Crystal; Symmetry; Functional; Result
B₂CrLiNiO₆; #146; r2SCAN+U; volumetric mass density 4.12 g/cm³
As₃Ge₂HfLa₃; #193; r²SCAN; "volumetric mass density 7.37 g/cm³; formation energy with respect to competing phases 241 meV/atom; energy of cohesion 4.98 eV/atom; N(E_F) 0.69 per eV per atom"
Co₅Pt₂V; #47; r²SCAN; "volumetric mass density 12.34 g/cm³; formation energy with respect to competing phases 70 meV/atom; energy of cohesion 5.12 eV/atom; N(E_F) 0.84 per eV per atom"
Ag₃I₄Li; #215; r2SCAN+rVV10; "volumetric mass density 5.14 g/cm³; formation energy with respect to competing phases 20 meV/atom; energy of cohesion 2.64 eV/atom"
Ca₂Fe₂NaO₅; #5; PBE+U; volumetric mass density 4.04 g/cm³
B₄MoRe; #187; r²SCAN; "volumetric mass density 9.71 g/cm³; formation energy with respect to competing phases 57 meV/atom; energy of cohesion 6.72 eV/atom; N(E_F) 0.28 per eV per atom"
MgNiTc2O6; R32; r2SCAN+U; "volumetric mass density 5.91 g/cm³; formation energy with respect to competing phases 23 meV/atom"
ilmenite CoO₃V; #148; r2SCAN+rVV10; "volumetric mass density 5.37 g/cm³; formation energy with respect to competing phases 18 meV/atom; energy of cohesion 5.79 eV/atom"